Computed values

Task: estimate the HSE06 on r2SCAN geometries result for slip by 1/3[-12-10] on (10-10) in CdSe (P63mc) (between atomic planes 2.51 Å apart) (remark: not checked against measurements).
Answer: γ<sub>usf</sub> with in-plane atomic positions held fixed and relaxation along the plane normal 540 mJ/m²

Q: What does PBEsol on r2SCAN geometries give for slip by 1/2[1-10] on (111) in AlSb (F-43m) (in the shuffle set, with 10×10²⁰ free electrons per cm³) (remark: not checked against measurements)?
A: The unstable stacking-fault energy, also relaxed sideways is 477 mJ/m².

Task: estimate the LDA on r2SCAN geometries result for slip by 1/6[11-2] on the (111) plane in elemental silver (Fm-3m, no. 225) (2% biaxial tensile strain in the plane) (remark: not checked against measurements).
Answer: γ<sub>usf</sub> with in-plane atomic positions held fixed and relaxation along the plane normal 155 mJ/m² and γ-surface energy at the full slip vector, atoms relaxed only perpendicular to the slip plane 33.9 mJ/m²

Task: estimate the RPBE on r2SCAN geometries result for slip by 1/3[-12-10] on the (10-10) plane in osmium (P6<sub>3</sub>/mmc, no. 194) (2% biaxial tensile strain in the plane) (remark: not checked against measurements; the true top may lie between two points).
Answer: unstable stacking-fault energy, also relaxed sideways 1431 mJ/m²